Simulation summary

compound & method & remark & result \\
\hline
amorphous Ti0.52La0.36Al0.12O1.76 & r²SCAN+rVV10 & a learned potential made the glass; this method failed its lab check; its conductivities tend to be low & thermal conductivity at 600 K from Allen-Feldman theory 1.03 W/(m K) \\
amorphous SiYOxNy (Si:Y = 86:14, O:N = 28:72) & r²SCAN+rVV10 & a learned potential made the glass; this method failed its lab check; its conductivities tend to be low & thermal conductivity at 600 K from Allen-Feldman theory 1.37 W/(m K) \\
amorphous Ta59Y22Si19 oxide & r²SCAN+rVV10 & a learned potential made the glass; this method failed its lab check; its conductivities tend to be low & thermal conductivity at 600 K from Allen-Feldman theory 0.739 W/(m K) \\
amorphous In0.95Ga0.05O1.5 & r²SCAN+rVV10 & a learned potential made the glass; this method failed its lab check; its conductivities tend to be low & thermal conductivity at 100 K from Allen-Feldman theory 0.440 W/(m K); thermal conductivity at 150 K from Allen-Feldman theory 0.574 W/(m K); thermal conductivity at 200 K from Allen-Feldman theory 0.665 W/(m K); thermal conductivity at 250 K from Allen-Feldman theory 0.728 W/(m K); thermal conductivity at 400 K from Allen-Feldman theory 0.821 W/(m K); thermal conductivity at 500 K from Allen-Feldman theory 0.848 W/(m K) \\